{"compound": "CdSiAs2(110)/CaCd2Sb2(0001) junction", "method": "r²SCAN+rVV10 with HSE06 band edges", "valence-band offset (film minus the substrate) [eV]": -0.476, "conduction-band offset (film minus the substrate) [eV]": 0.399}
{"compound": "SrBiO3(011)/4H SiC(0001)B junction, coincidence cell 3", "method": "r²SCAN+rVV10 with HSE06 band edges", "valence-band offset (film minus the substrate) [eV]": -0.00634, "conduction-band offset (film minus the substrate) [eV]": -2.06}
{"compound": "Fd-3m MgRh2O4(110) on P42/mnm GeO2(110), fit 2", "method": "r²SCAN+rVV10 with HSE06 band edges", "valence-band offset (film minus the substrate) [eV]": 1.31, "conduction-band offset (film minus the substrate) [eV]": 0.682}
{"compound": "Fm-3m Mg2Ge(111) on Fd-3m Si(100), fit 2", "method": "r²SCAN+rVV10 with HSE06 band edges", "valence-band offset (film minus the substrate) [eV]": 0.160, "conduction-band offset (film minus the substrate) [eV]": -0.535}